1. an As dangling bond (backed by three Ga) near the interface of HfO2 on GaAs(110), 1.2 Å into the GaAs from interface 2, the lower (110) face of GaAs against HfO2, total charge 0, reaction: As-H → bare As + H in a nearby bond: r²SCAN + transition-state theory with a kT/h prefactor (remark: one path at one site in one model; the bonds that change differ from those named; not checked against measurements) log10 of the forward rate constant (s⁻¹) from the ZPE-corrected barrier at 125 °C -3.1, log10 of the forward rate constant (s⁻¹) from the ZPE-corrected barrier at 400 °C 3.7, decadic logarithm of the ZPVE-corrected rate constant of the reverse reaction in s⁻¹ at 125 °C -3.2, decadic logarithm of the ZPVE-corrected rate constant of the reverse reaction in s⁻¹ at 400 °C 3.6